Simulation summary

reaction Ru(CH3)Cp(CO)2* → RuCp(CO)2* + CH3* on Ru(0001) precovered with 10.1 O per nm², periodic surface cell of 1.59 square nanometres by r2SCAN+rVV10//rev-vdW-DF2 (remark: the same calculation in rev-vdW-DF2 missed its lab check on clean surfaces' barriers; any barrier to entering the layer is left out) => transition-state energy relative to the gas-phase reactant -0.33 eV
IrCl(CO)3(a) → IrCl(CO)2(a) + CO(a) on silicon-precovered iridium (111) at 7.8 Si nm⁻², periodic surface cell of 1.03 square nanometres by optB88-vdW//rev-vdW-DF2 (remark: the same calculation in rev-vdW-DF2 missed its lab check on clean surfaces' barriers; the barrier may be far too high, as the path may not begin at the reactant's lowest pose; only an estimate, as no saddle converged) => transition-state energy relative to the gas-phase reactant -1.71 eV, difference in gas-referenced transition-state energy between the covered and clean surfaces (covered − clean) 1.50 eV